Relaxed structures from a DFT study of the reaction O-H* + SiF4 → O-SiF3* + HF (first ligand exchange) on α-cristobalite SiO2(101) with 4.9 single silanols per nm²

They can include metastable forms, forms that only their symmetry keeps from distorting, and reference structures, such as a clean host or a free molecule. Many lattices were held, and may come from another functional. Learned potentials proposed many of the starting structures, and made any amorphous part.

A slab (4 F, 16 H, 64 O and 33 Si atoms), relaxed in r2SCAN+rVV10 with the first 40 atoms held:
117
Lattice="12.8567 0 0 -2.0524 12.6918 0 0 0 25" pbc="T T F"
H 7.08 2.814 6
H 3.353 5.987 6
H -0.375 9.16 6
H 8.755 12.333 6
H 1.73 0.184 6.474
H 10.859 3.357 6.474
H 7.132 6.53 6.474
H 3.405 9.703 6.474
O 5.86 1.102 7.332
O 2.133 4.275 7.332
O 11.262 7.448 7.332
O 7.535 10.621 7.332
Si 6.589 2.542 7.355
Si 2.862 5.715 7.355
Si -0.866 8.888 7.355
Si 8.264 12.061 7.355
Si 2.254 0.294 7.843
O 9.266 0.518 7.774
Si 11.383 3.467 7.843
O 5.539 3.691 7.774
Si 7.656 6.64 7.843
O 1.812 6.864 7.774
Si 3.929 9.813 7.843
O 10.942 10.037 7.774
O 0 2.816 7.898
O 9.129 5.989 7.898
O 5.402 9.162 7.898
O 1.675 12.335 7.898
Si 5.232 0.017 8.345
O 2.383 1.84 8.29
Si 1.505 3.19 8.345
O 11.512 5.013 8.29
Si 10.634 6.363 8.345
O 7.785 8.186 8.29
Si 6.907 9.536 8.345
O 4.058 11.358 8.29
O 7.806 2.577 8.414
O 4.078 5.75 8.414
O 0.351 8.923 8.414
O 9.48 12.096 8.414
Si 9.107 1.72 8.854
O 10.409 2.676 8.866
Si 5.379 4.894 8.854
O 6.682 5.849 8.865
Si 1.651 8.066 8.855
O 2.954 9.021 8.867
Si 10.775 11.238 8.851
O -0.773 12.188 8.868
O 5.238 0.624 9.844
O 1.53 3.828 9.825
O 10.669 7.01 9.819
O 6.94 10.186 9.818
O 10.53 10.662 10.339
O 8.924 1.152 10.355
O 5.196 4.335 10.36
O 1.459 7.499 10.357
O 0.114 2.126 11.237
O 9.223 5.321 11.212
O 5.465 8.516 11.204
Si 4.595 0.404 11.309
Si 0.868 3.561 11.267
Si 9.995 6.746 11.255
Si 6.263 9.927 11.252
O 1.716 11.701 11.32
O 3.611 1.639 11.646
O -0.172 4.753 11.602
O 8.961 7.938 11.589
O 5.247 11.134 11.591
Si 9.409 1.358 11.889
Si 5.679 4.554 11.892
Si 1.928 7.687 11.896
Si 11.04 10.831 11.865
O -0.349 10.182 12.01
O 10.882 0.746 12.127
O 7.149 3.939 12.137
O 3.41 7.096 12.132
O 9.522 2.922 12.278
O 5.797 6.121 12.273
O 2.027 9.247 12.317
O -1.67 12.388 12.274
O 5.772 0.405 12.419
Si 12.435 1.094 12.377
O 2.026 3.607 12.393
Si 8.699 4.306 12.371
O 11.154 6.765 12.384
Si 4.952 7.494 12.361
O 7.417 9.929 12.385
Si 1.162 10.611 12.385
Si -0.393 5.885 12.742
Si 8.729 9.054 12.743
O 8.358 0.575 12.833
Si 3.362 2.777 12.774
O 4.628 3.781 12.847
O 0.888 6.871 12.832
O 10.006 10.044 12.833
Si 5.054 12.247 12.755
O -0.192 1.785 13.836
O 8.93 5.021 13.82
O 5.17 8.226 13.806
O 1.276 11.282 13.859
H 0.704 1.713 14.196
O 3.009 2.119 14.216
H 9.834 4.969 14.165
O -0.755 5.174 14.163
H 6.071 8.18 14.16
O 8.37 8.318 14.151
H 4.947 10.528 14.175
O 4.864 11.492 14.187
H -0.37 4.307 14.338
H 8.702 7.42 14.279
H 3.64 1.498 14.598
H 1.647 10.748 14.568
F 5.275 0.652 15.47
F 3.031 10.845 16.142
Si 3.58 12.259 16.548
F 5.098 12.23 16.887
F 2.809 12.671 17.848

A slab (4 F, 16 H, 64 O and 33 Si atoms), relaxed in r2SCAN+rVV10 with the first 40 atoms held:
117
Lattice="12.8567 0 0 -2.0524 12.6918 0 0 0 25" pbc="T T F"
H 7.08 2.814 6
H 3.353 5.987 6
H -0.375 9.16 6
H 8.755 12.333 6
H 1.73 0.184 6.474
H 10.859 3.357 6.474
H 7.132 6.53 6.474
H 3.405 9.703 6.474
O 5.86 1.102 7.332
O 2.133 4.275 7.332
O 11.262 7.448 7.332
O 7.535 10.621 7.332
Si 6.589 2.542 7.355
Si 2.862 5.715 7.355
Si -0.866 8.888 7.355
Si 8.264 12.061 7.355
Si 2.254 0.294 7.843
O 9.266 0.518 7.774
Si 11.383 3.467 7.843
O 5.539 3.691 7.774
Si 7.656 6.64 7.843
O 1.812 6.864 7.774
Si 3.929 9.813 7.843
O 10.942 10.037 7.774
O 0 2.816 7.898
O 9.129 5.989 7.898
O 5.402 9.162 7.898
O 1.675 12.335 7.898
Si 5.232 0.017 8.345
O 2.383 1.84 8.29
Si 1.505 3.19 8.345
O 11.512 5.013 8.29
Si 10.634 6.363 8.345
O 7.785 8.186 8.29
Si 6.907 9.536 8.345
O 4.058 11.358 8.29
O 7.806 2.577 8.414
O 4.078 5.75 8.414
O 0.351 8.923 8.414
O 9.48 12.096 8.414
Si 9.11 1.722 8.85
Si 1.645 8.066 8.848
Si 10.777 11.237 8.849
O 10.41 2.677 8.865
Si 5.379 4.893 8.856
O 6.68 5.85 8.866
O 2.954 9.016 8.871
O -0.771 12.187 8.867
O 5.256 0.628 9.839
O 1.558 3.83 9.824
O 10.683 7.017 9.815
O 6.908 10.144 9.846
O 1.396 7.492 10.338
O 10.541 10.656 10.334
O 8.945 1.148 10.35
O 5.195 4.329 10.36
O 0.197 2.074 11.209
O 9.249 5.307 11.181
Si 4.642 0.36 11.305
Si 0.921 3.521 11.27
Si 10.025 6.728 11.253
O 5.509 8.487 11.332
Si 6.32 9.892 11.329
O 1.846 11.611 11.306
O -0.144 4.681 11.626
O 8.997 7.913 11.614
O 3.605 1.541 11.667
O 5.314 11.099 11.721
Si 11.095 10.801 11.846
Si 9.481 1.366 11.865
Si 5.703 4.501 11.891
Si 1.918 7.614 11.859
O -0.289 10.14 11.939
O 3.398 6.982 11.971
O 10.947 0.735 12.08
O 7.188 3.902 12.082
O 9.592 2.929 12.252
Si 8.73 4.291 12.338
O 5.792 6.06 12.324
O 2.061 9.157 12.341
Si 1.219 10.544 12.347
O -1.6 12.353 12.268
O 5.831 0.412 12.402
Si 12.502 1.058 12.354
O 2.083 3.558 12.395
O 11.195 6.716 12.369
Si 4.904 7.402 12.37
O 7.507 9.895 12.419
O 8.439 0.602 12.831
Si 3.398 2.699 12.786
O 4.686 3.676 12.838
Si -0.374 5.822 12.753
O 0.918 6.799 12.833
Si 8.819 9.019 12.792
O 10.093 10.02 12.837
Si 5.125 12.298 12.786
O -0.142 1.758 13.81
O 8.916 5.01 13.789
O 1.327 11.268 13.798
O 4.961 8.018 13.887
H 0.749 1.694 14.185
O 3.045 2.051 14.233
H 9.805 4.973 14.171
O -0.745 5.126 14.175
O 8.611 8.302 14.222
H 4.162 8.44 14.222
H -0.393 4.243 14.345
H 8.628 7.338 14.254
O 4.943 11.688 14.271
H 3.632 1.381 14.605
H 1.146 10.752 14.588
H 6.012 8.904 15.056
Si 4.106 11.56 15.611
F 5.053 0.002 15.665
F 3.325 10.188 15.658
F 6.081 9.52 15.76
F 4.953 11.74 16.906

A slab (4 F, 16 H, 64 O and 33 Si atoms), relaxed in r2SCAN+rVV10 with the first 40 atoms held:
117
Lattice="12.8567 0 0 -2.0524 12.6918 0 0 0 25" pbc="T T F"
H 7.08 2.814 6
H 3.353 5.987 6
H -0.375 9.16 6
H 8.755 12.333 6
H 1.73 0.184 6.474
H 10.859 3.357 6.474
H 7.132 6.53 6.474
H 3.405 9.703 6.474
O 5.86 1.102 7.332
O 2.133 4.275 7.332
O 11.262 7.448 7.332
O 7.535 10.621 7.332
Si 6.589 2.542 7.355
Si 2.862 5.715 7.355
Si -0.866 8.888 7.355
Si 8.264 12.061 7.355
Si 2.254 0.295 7.843
O 9.267 0.518 7.774
Si 11.383 3.467 7.843
O 5.539 3.691 7.774
Si 7.656 6.64 7.843
O 1.812 6.864 7.774
Si 3.929 9.813 7.843
O 10.941 10.037 7.774
O 0 2.816 7.898
O 9.129 5.989 7.898
O 5.402 9.162 7.898
O 1.675 12.335 7.898
Si 5.232 0.017 8.345
O 2.383 1.84 8.29
Si 1.505 3.19 8.345
O 11.512 5.013 8.29
Si 10.634 6.363 8.345
O 7.785 8.186 8.29
Si 6.907 9.536 8.345
O 4.058 11.358 8.29
O 7.806 2.577 8.414
O 4.078 5.75 8.414
O 0.351 8.923 8.414
O 9.481 12.096 8.414
Si 9.104 1.719 8.854
O 10.408 2.673 8.865
Si 5.379 4.893 8.853
O 6.681 5.849 8.865
Si 1.651 8.065 8.853
O 2.954 9.021 8.866
Si 10.781 11.238 8.854
O -0.773 12.194 8.866
O 5.249 0.663 9.823
O 1.525 3.828 9.825
O 10.655 7.004 9.824
O 6.927 10.18 9.823
O 1.456 7.486 10.349
O 8.897 1.147 10.351
O 5.187 4.322 10.353
O 10.59 10.665 10.354
O 0.042 2.184 11.239
O 9.186 5.349 11.24
O 5.456 8.523 11.231
O 1.731 11.701 11.237
Si 4.569 0.427 11.261
Si 0.842 3.593 11.265
Si 9.976 6.765 11.264
Si 6.245 9.938 11.26
O 3.553 1.636 11.592
O -0.169 4.811 11.584
O 8.963 7.981 11.59
O 5.228 11.149 11.585
Si 9.369 1.358 11.888
Si 5.651 4.539 11.891
Si 1.922 7.701 11.887
Si 11.05 10.888 11.892
O 10.84 0.744 12.123
O 7.122 3.931 12.148
O 3.396 7.099 12.14
O 2.04 9.271 12.248
O -0.333 10.287 12.154
O 9.491 2.923 12.267
O 5.772 6.106 12.265
O -1.691 12.455 12.261
O 5.727 0.443 12.392
Si 12.382 1.139 12.375
O 1.997 3.612 12.398
Si 8.67 4.309 12.382
O 11.132 6.787 12.397
Si 4.941 7.485 12.375
O 7.402 9.958 12.393
Si 1.218 10.651 12.367
Si 3.323 2.753 12.749
Si -0.402 5.921 12.745
Si 8.728 9.097 12.743
Si 4.994 12.265 12.74
O 8.317 0.569 12.836
O 4.59 3.758 12.83
O 0.868 6.921 12.835
O 9.994 10.103 12.838
O -0.266 1.833 13.834
O 8.906 4.999 13.84
O 5.168 8.184 13.832
O 1.474 11.326 13.837
O 4.625 11.53 14.148
O 2.999 2.031 14.169
H 9.811 4.948 14.182
O -0.749 5.183 14.154
H 6.07 8.128 14.181
O 8.379 8.37 14.158
H 2.392 11.3 14.153
H 3.385 1.162 14.329
H 0.581 1.654 14.265
H -0.373 4.307 14.302
H 8.767 7.503 14.324
H 5.006 10.659 14.312
F -0.44 9.601 15.142
F -0.845 12.148 15.258
Si -0.361 10.877 16.038
F 1.077 11.095 16.607
F -1.326 10.677 17.252

A slab (4 F, 16 H, 64 O and 33 Si atoms), relaxed in r2SCAN+rVV10 with the first 40 atoms held:
117
Lattice="12.8567 0 0 -2.0524 12.6918 0 0 0 25" pbc="T T F"
H 7.08 2.814 6
H 3.353 5.987 6
H -0.375 9.16 6
H 8.755 12.333 6
H 1.73 0.184 6.474
H 10.859 3.357 6.474
H 7.132 6.53 6.474
H 3.405 9.703 6.474
O 5.86 1.102 7.332
O 2.133 4.275 7.332
O 11.262 7.448 7.332
O 7.535 10.621 7.332
Si 6.589 2.542 7.355
Si 2.862 5.715 7.355
Si -0.866 8.888 7.355
Si 8.264 12.061 7.355
Si 2.254 0.295 7.843
O 9.267 0.518 7.774
Si 11.383 3.467 7.843
O 5.539 3.691 7.774
Si 7.656 6.64 7.843
O 1.812 6.864 7.774
Si 3.929 9.813 7.843
O 10.941 10.037 7.774
O 0 2.816 7.898
O 9.129 5.989 7.898
O 5.402 9.162 7.898
O 1.675 12.335 7.898
Si 5.232 0.017 8.345
O 2.383 1.84 8.29
Si 1.505 3.19 8.345
O 11.512 5.013 8.29
Si 10.634 6.363 8.345
O 7.785 8.186 8.29
Si 6.907 9.536 8.345
O 4.058 11.358 8.29
O 7.806 2.577 8.414
O 4.078 5.75 8.414
O 0.351 8.923 8.414
O 9.481 12.096 8.414
Si 10.777 11.237 8.849
Si 9.102 1.719 8.851
O 10.409 2.669 8.867
Si 5.381 4.894 8.853
O 6.682 5.851 8.864
Si 1.652 8.066 8.854
O 2.954 9.021 8.865
O -0.774 12.191 8.869
O 5.245 0.657 9.826
O 1.529 3.798 9.841
O 10.669 7.006 9.823
O 6.945 10.187 9.819
O 8.867 1.146 10.343
O 10.557 10.65 10.339
O 5.207 4.332 10.357
O 1.464 7.499 10.357
O 9.258 5.305 11.231
O 5.481 8.516 11.207
Si 4.591 0.43 11.28
O 0.054 2.19 11.318
Si 0.887 3.582 11.303
Si 10.01 6.739 11.265
Si 6.27 9.93 11.255
O 1.744 11.707 11.272
O 3.584 1.644 11.621
O -0.11 4.814 11.619
O 8.97 7.93 11.603
O 5.249 11.131 11.592
Si 9.374 1.322 11.87
Si 5.695 4.555 11.888
Si 1.95 7.715 11.889
Si 11.049 10.851 11.866
O 10.84 0.667 12.03
O 7.166 3.939 12.132
O 3.424 7.105 12.124
O -0.33 10.241 12.068
O 9.523 2.88 12.275
O 5.817 6.123 12.263
O 2.064 9.283 12.264
O -1.691 12.415 12.252
O 5.763 0.43 12.392
Si 12.363 1.087 12.363
O 2.045 3.584 12.43
Si 8.72 4.279 12.376
O 11.168 6.782 12.395
Si 4.969 7.491 12.361
O 7.428 9.93 12.386
Si 1.2 10.641 12.366
Si 8.743 9.058 12.744
O 8.345 0.541 12.844
Si 3.399 2.761 12.79
O 4.638 3.796 12.838
Si -0.359 5.937 12.761
O 0.907 6.938 12.849
O 10.017 10.059 12.834
Si 5.016 12.24 12.754
O 12.545 1.755 13.84
O 8.961 4.976 13.831
O 5.184 8.21 13.812
O 1.309 11.291 13.862
H 9.87 4.935 14.165
O -0.717 5.225 14.182
H 6.079 8.149 14.175
O 8.41 8.346 14.17
H 4.95 10.576 14.249
H 2.201 11.393 14.224
O 4.678 11.498 14.16
H 2.862 1.22 14.306
O 3.301 2.074 14.25
H 8.751 7.454 14.308
H -0.219 4.436 14.422
H 12.484 1.162 14.595
F -0.523 9.203 14.829
F -1.313 11.656 15.101
Si -0.785 10.37 15.83
F 0.503 10.713 16.641
F 10.959 9.914 16.83

A slab (4 F, 16 H, 64 O and 33 Si atoms), relaxed in r2SCAN+rVV10 with the first 40 atoms held:
117
Lattice="12.8567 0 0 -2.0524 12.6918 0 0 0 25" pbc="T T F"
H 7.08 2.814 6
H 3.353 5.987 6
H -0.375 9.16 6
H 8.755 12.333 6
H 1.73 0.184 6.474
H 10.859 3.357 6.474
H 7.132 6.53 6.474
H 3.405 9.703 6.474
O 5.86 1.102 7.332
O 2.133 4.275 7.332
O 11.262 7.448 7.332
O 7.535 10.621 7.332
Si 6.589 2.542 7.355
Si 2.862 5.715 7.355
Si -0.866 8.888 7.355
Si 8.264 12.061 7.355
Si 2.254 0.295 7.843
O 9.267 0.518 7.774
Si 11.383 3.467 7.843
O 5.539 3.691 7.774
Si 7.656 6.64 7.843
O 1.812 6.864 7.774
Si 3.929 9.813 7.843
O 10.941 10.037 7.774
O 0 2.816 7.898
O 9.129 5.989 7.898
O 5.402 9.162 7.898
O 1.675 12.335 7.898
Si 5.232 0.017 8.345
O 2.383 1.84 8.29
Si 1.505 3.19 8.345
O 11.512 5.013 8.29
Si 10.634 6.363 8.345
O 7.785 8.186 8.29
Si 6.907 9.536 8.345
O 4.058 11.358 8.29
O 7.806 2.577 8.414
O 4.078 5.75 8.414
O 0.351 8.923 8.414
O 9.481 12.096 8.414
Si 9.103 1.72 8.847
Si 10.774 11.237 8.847
O 10.41 2.671 8.866
Si 5.381 4.894 8.851
O 6.682 5.85 8.865
Si 1.65 8.067 8.858
O 2.955 9.02 8.866
O -0.774 12.188 8.869
O 5.275 0.633 9.835
O 1.542 3.793 9.845
O 10.68 7.014 9.818
O 6.923 10.181 9.824
O 8.88 1.146 10.337
O 10.518 10.649 10.328
O 5.211 4.317 10.352
O 1.454 7.518 10.367
O 9.272 5.301 11.208
Si 4.635 0.388 11.289
O 0.095 2.144 11.301
Si 0.909 3.543 11.308
Si 10.026 6.734 11.26
O 5.502 8.512 11.255
Si 6.284 9.93 11.282
O 1.769 11.679 11.29
O 3.616 1.605 11.605
O -0.095 4.759 11.649
O 8.982 7.912 11.611
O 5.268 11.129 11.651
Si 11.06 10.813 11.84
Si 9.418 1.331 11.851
Si 5.723 4.538 11.874
Si 1.949 7.701 11.903
O -0.32 10.178 11.945
O 10.876 0.654 11.996
O 7.195 3.921 12.11
O 3.426 7.082 12.094
O 9.582 2.892 12.243
O 5.82 6.1 12.258
O 2.047 9.256 12.342
O -1.654 12.371 12.256
O 5.785 0.394 12.422
Si 12.401 1.046 12.353
O 2.073 3.528 12.436
Si 8.75 4.272 12.353
O 11.189 6.758 12.383
Si 4.964 7.467 12.378
O 7.468 9.93 12.384
Si 1.178 10.614 12.362
O 8.382 0.594 12.84
Si 3.438 2.723 12.762
O 4.684 3.751 12.835
Si -0.351 5.903 12.768
Si 8.766 9.043 12.752
O 10.055 10.025 12.836
Si 5.082 12.262 12.802
O 0.924 6.889 12.856
O 12.565 1.711 13.832
O 8.975 4.966 13.812
O 5.106 8.124 13.855
O 1.254 11.242 13.865
H 1.193 12.201 13.969
O 3.298 1.94 14.188
H 9.882 4.933 14.151
O -0.729 5.208 14.194
H 6 8.26 14.196
O 8.44 8.338 14.181
H 8.731 7.426 14.301
O 4.975 11.62 14.281
H -0.271 4.39 14.42
H 4.407 10.853 14.399
H -0.15 1.1 14.561
F -0.54 9.11 14.722
H 3.951 2.153 14.86
F -1.374 11.543 15.095
Si -0.885 10.213 15.771
F 10.806 9.687 16.669
F 0.346 10.523 16.678

A slab (4 F, 16 H, 64 O and 33 Si atoms), relaxed in r2SCAN+rVV10 with the first 40 atoms held:
117
Lattice="12.8567 0 0 -2.0524 12.6918 0 0 0 25" pbc="T T F"
H 7.08 2.814 6
H 3.353 5.987 6
H -0.375 9.16 6
H 8.755 12.333 6
H 1.73 0.184 6.474
H 10.859 3.357 6.474
H 7.132 6.53 6.474
H 3.405 9.703 6.474
O 5.86 1.102 7.332
O 2.133 4.275 7.332
O 11.262 7.448 7.332
O 7.535 10.621 7.332
Si 6.589 2.542 7.355
Si 2.862 5.715 7.355
Si -0.866 8.888 7.355
Si 8.264 12.061 7.355
Si 2.254 0.294 7.843
O 9.266 0.518 7.774
Si 11.383 3.467 7.843
O 5.539 3.691 7.774
Si 7.656 6.64 7.843
O 1.812 6.864 7.774
Si 3.929 9.813 7.843
O 10.942 10.037 7.774
O 0 2.816 7.898
O 9.129 5.989 7.898
O 5.402 9.162 7.898
O 1.675 12.335 7.898
Si 5.232 0.017 8.345
O 2.383 1.84 8.29
Si 1.505 3.19 8.345
O 11.512 5.013 8.29
Si 10.634 6.363 8.345
O 7.785 8.186 8.29
Si 6.907 9.536 8.345
O 4.058 11.358 8.29
O 7.806 2.577 8.414
O 4.078 5.75 8.414
O 0.351 8.923 8.414
O 9.48 12.096 8.414
Si 9.108 1.721 8.851
O 10.409 2.678 8.865
Si 5.379 4.891 8.851
O 6.678 5.85 8.866
Si 1.652 8.065 8.855
O 2.954 9.022 8.867
Si 10.777 11.238 8.852
O -0.773 12.19 8.867
O 5.258 0.645 9.831
O 1.528 3.837 9.822
O 10.662 7.017 9.818
O 6.903 10.175 9.829
O 8.935 1.147 10.349
O 5.191 4.29 10.339
O 10.547 10.666 10.344
O 1.474 7.489 10.357
O 0.079 2.176 11.243
O 9.161 5.382 11.214
Si 9.969 6.785 11.25
Si 4.574 0.425 11.273
Si 0.855 3.599 11.264
O 5.426 8.57 11.293
Si 6.235 9.975 11.282
O 1.701 11.72 11.255
O 3.573 1.656 11.578
O -0.165 4.809 11.59
O 8.96 8.004 11.572
O 5.253 11.208 11.623
Si 9.408 1.399 11.879
Si 5.661 4.53 11.872
Si 1.922 7.714 11.9
Si 11.042 10.87 11.873
O 7.133 3.929 12.144
O -0.348 10.235 12.064
O 10.869 0.776 12.16
O 9.536 2.972 12.219
O 5.775 6.107 12.187
O 3.388 7.106 12.191
O 2.033 9.284 12.26
O -1.675 12.434 12.251
O 5.718 0.441 12.418
Si 12.424 1.133 12.384
O 2.014 3.629 12.395
Si 8.678 4.332 12.359
O 11.12 6.787 12.387
Si 4.942 7.474 12.39
O 7.408 9.984 12.4
Si 1.182 10.651 12.362
Si 3.339 2.764 12.739
Si -0.41 5.929 12.738
Si 8.724 9.106 12.737
O 8.335 0.658 12.83
O 4.606 3.766 12.833
O 0.854 6.934 12.837
O 9.999 10.096 12.843
Si 5.025 12.334 12.776
O -0.18 1.807 13.846
O 8.918 5.017 13.819
O 1.357 11.339 13.827
O 5.219 8.057 13.889
O 2.989 2.027 14.149
H 6.155 8.132 14.135
O 8.354 8.359 14.139
H 0.734 1.773 14.165
H 9.828 4.972 14.151
O -0.769 5.205 14.154
O 4.758 11.675 14.232
H 3.411 1.176 14.324
H -0.362 4.35 14.337
H 8.738 7.488 14.299
H 2.012 10.928 14.403
H 5.465 11.182 14.659
F 2.957 9.24 15.168
F 5.335 9.552 16.162
Si 3.952 8.826 16.307
F 4.117 7.281 16.397
F 3.322 9.323 17.651

A slab (4 F, 16 H, 64 O and 33 Si atoms), relaxed in r2SCAN+rVV10 with the first 40 atoms held:
117
Lattice="12.8567 0 0 -2.0524 12.6918 0 0 0 25" pbc="T T F"
H 7.08 2.814 6
H 3.353 5.987 6
H -0.375 9.16 6
H 8.755 12.333 6
H 1.73 0.184 6.474
H 10.859 3.357 6.474
H 7.132 6.53 6.474
H 3.405 9.703 6.474
O 5.86 1.102 7.332
O 2.133 4.275 7.332
O 11.262 7.448 7.332
O 7.535 10.621 7.332
Si 6.589 2.542 7.355
Si 2.862 5.715 7.355
Si -0.866 8.888 7.355
Si 8.264 12.061 7.355
Si 2.254 0.295 7.843
O 9.267 0.518 7.774
Si 11.383 3.467 7.843
O 5.539 3.691 7.774
Si 7.656 6.64 7.843
O 1.812 6.864 7.774
Si 3.929 9.813 7.843
O 10.941 10.037 7.774
O 0 2.816 7.898
O 9.129 5.989 7.898
O 5.402 9.162 7.898
O 1.675 12.335 7.898
Si 5.232 0.017 8.345
O 2.383 1.84 8.29
Si 1.505 3.19 8.345
O 11.512 5.013 8.29
Si 10.634 6.363 8.345
O 7.785 8.186 8.29
Si 6.907 9.536 8.345
O 4.058 11.358 8.29
O 7.806 2.577 8.414
O 4.078 5.75 8.414
O 0.351 8.923 8.414
O 9.481 12.096 8.414
Si 9.105 1.718 8.852
O 10.408 2.674 8.866
Si 5.378 4.892 8.854
O 6.681 5.848 8.866
Si 1.652 8.066 8.852
O 2.954 9.023 8.866
Si 10.78 11.237 8.852
O -0.775 12.195 8.866
O 5.252 0.662 9.823
O 1.519 3.833 9.825
O 10.653 7.007 9.824
O 6.926 10.18 9.823
O 8.907 1.131 10.344
O 10.59 10.649 10.345
O 5.179 4.32 10.352
O 1.467 7.493 10.352
O 9.161 5.377 11.242
O 5.455 8.538 11.246
O 1.721 11.717 11.243
Si 4.573 0.434 11.264
O 0.055 2.202 11.268
Si 0.845 3.616 11.27
Si 9.965 6.782 11.261
Si 6.248 9.952 11.264
O 3.563 1.653 11.588
O -0.162 4.836 11.595
O 8.959 8.004 11.582
O 5.237 11.171 11.587
Si 9.381 1.372 11.875
Si 5.651 4.54 11.888
Si 1.934 7.724 11.888
Si 11.059 10.875 11.88
O 10.851 0.761 12.129
O 7.119 3.925 12.14
O -0.326 10.269 12.142
O 9.503 2.945 12.207
O 3.4 7.11 12.156
O 2.059 9.293 12.246
O -1.676 12.448 12.22
O 5.774 6.109 12.252
O 5.731 0.451 12.397
Si 12.398 1.126 12.371
O 2.005 3.637 12.399
Si 8.666 4.313 12.369
O 11.121 6.801 12.395
Si 4.949 7.49 12.384
O 7.405 9.98 12.396
Si 1.218 10.665 12.377
Si 3.326 2.767 12.744
Si -0.402 5.956 12.745
Si 8.728 9.115 12.743
Si 5.008 12.286 12.742
O 8.328 0.598 12.835
O 4.595 3.764 12.84
O 0.866 6.956 12.832
O 10.004 10.104 12.834
O 8.901 4.973 13.839
O 5.191 8.166 13.847
O 1.446 11.342 13.842
O -0.233 1.746 13.867
H 0.68 1.726 14.191
O 2.962 2.038 14.155
H 9.785 4.854 14.213
O -0.748 5.249 14.17
H 6.102 8.126 14.176
O 8.372 8.383 14.154
H 2.347 11.285 14.19
O 4.674 11.564 14.163
H 3.378 1.188 14.343
H 8.793 7.535 14.339
H 5.08 10.708 14.339
H -0.23 4.483 14.437
F 8.769 12.3 14.858
F 10.014 2.059 15.022
Si 10.537 0.813 15.811
F 11.815 1.184 16.629
F 9.421 0.379 16.817

A slab (3 F, 15 H, 64 O and 33 Si atoms), relaxed in r2SCAN+rVV10 with the first 40 atoms held:
115
Lattice="12.8567 0 0 -2.0524 12.6918 0 0 0 25" pbc="T T F"
H 7.08 2.814 6
H 3.353 5.987 6
H -0.375 9.16 6
H 8.755 12.333 6
H 1.73 0.184 6.474
H 10.859 3.357 6.474
H 7.132 6.53 6.474
H 3.405 9.703 6.474
O 5.86 1.102 7.332
O 2.133 4.275 7.332
O 11.262 7.448 7.332
O 7.535 10.621 7.332
Si 6.589 2.542 7.355
Si 2.862 5.715 7.355
Si -0.866 8.888 7.355
Si 8.264 12.061 7.355
Si 2.254 0.295 7.843
O 9.267 0.518 7.774
Si 11.383 3.467 7.843
O 5.539 3.691 7.774
Si 7.656 6.64 7.843
O 1.812 6.864 7.774
Si 3.929 9.813 7.843
O 10.941 10.037 7.774
O 0 2.816 7.898
O 9.129 5.989 7.898
O 5.402 9.162 7.898
O 1.675 12.335 7.898
Si 5.232 0.017 8.345
O 2.383 1.84 8.29
Si 1.505 3.19 8.345
O 11.512 5.013 8.29
Si 10.634 6.363 8.345
O 7.785 8.186 8.29
Si 6.907 9.536 8.345
O 4.058 11.358 8.29
O 7.806 2.577 8.414
O 4.078 5.75 8.414
O 0.351 8.923 8.414
O 9.481 12.096 8.414
Si 10.776 11.238 8.85
Si 9.107 1.719 8.855
O 10.409 2.675 8.864
Si 5.38 4.894 8.852
O 6.682 5.849 8.865
Si 1.651 8.065 8.852
O 2.953 9.023 8.867
O -0.772 12.188 8.868
O 5.234 0.633 9.841
O 1.532 3.83 9.824
O 10.669 7.012 9.819
O 6.934 10.182 9.82
O 1.457 7.486 10.35
O 10.539 10.662 10.34
O 8.925 1.148 10.354
O 5.195 4.326 10.354
O 0.117 2.126 11.236
O 9.227 5.322 11.213
O 5.464 8.519 11.216
Si 4.605 0.415 11.31
Si 0.869 3.561 11.265
Si 9.997 6.747 11.256
Si 6.26 9.931 11.26
O 1.743 11.697 11.32
O -0.17 4.752 11.602
O 8.965 7.939 11.593
O 5.248 11.14 11.601
O 3.601 1.631 11.66
Si 9.411 1.353 11.889
Si 5.687 4.549 11.883
Si 1.936 7.672 11.886
Si 11.04 10.835 11.867
O -0.345 10.187 12.025
O 10.886 0.74 12.122
O 7.156 3.931 12.125
O 3.416 7.079 12.116
O 9.531 2.918 12.274
O 5.809 6.116 12.258
O 2.037 9.237 12.286
O -1.661 12.391 12.278
O 5.777 0.421 12.42
Si 12.436 1.095 12.375
O 2.028 3.605 12.392
Si 8.705 4.3 12.367
O 11.159 6.766 12.383
Si 4.956 7.483 12.362
O 7.421 9.931 12.386
Si 1.175 10.594 12.352
Si -0.39 5.885 12.743
Si 8.732 9.056 12.747
O 8.363 0.571 12.835
Si 3.366 2.784 12.78
O 4.637 3.78 12.842
O 0.893 6.869 12.828
O 10.01 10.048 12.834
Si 5.052 12.248 12.773
O -0.195 1.787 13.834
O 8.929 5.013 13.817
O 5.158 8.191 13.817
O 1.294 11.222 13.843
H 0.7 1.729 14.198
O 3.011 2.149 14.231
H 9.829 4.955 14.172
O -0.753 5.174 14.162
H 6.052 8.15 14.184
O 8.382 8.324 14.157
O 4.801 11.532 14.201
H -0.363 4.31 14.342
H 8.718 7.428 14.289
H 4.941 10.58 14.274
H 3.685 1.667 14.725
Si 1.722 11.35 15.364
F 4.425 0.074 15.614
F 2.714 10.23 15.817
F 0.456 11.277 16.284
